{"compound": "an O vacancy in amorphous In-Ga-Zn oxide (In:Ga:Zn = 2:3:1)", "system": "174-atom sample no. 8, Fermi level at the conduction band minimum, against ½O2", "method": "HSE06", "remark": "a learned potential made the glass; not checked against measurements; corrected for the glass's own relaxation", "lowest formation energy plus long-range migration barrier (charge +2) [eV]": 3.31}
{"compound": "Ru at the Σ11 symmetric tilt grain boundary of bcc Mo with boundary plane (332) and tilt axis [1-10]", "system": "solute on the Mo site 2.5 Å away from the interface plane, boundary area of 0.93 nm² per solute atom", "method": "r2SCAN", "remark": "this method missed its lab check", "segregation energy from a substitutional site in bulk Mo (negative if bound) [eV]": -0.54}